Calculated properties

According to MACE-MPA-0 (machine-learned potential), ZrGa2 (P6/mmm) (+3% shear strain between [0001] and [11-20]) (remark: without LO-TO splitting) has a top zone-centre optical mode of 293 cm^-1.
According to DFT (r2SCAN), In4AlP5 (I-4m2) (remark: without LO-TO splitting) has a top zone-centre optical mode of 414 cm^-1.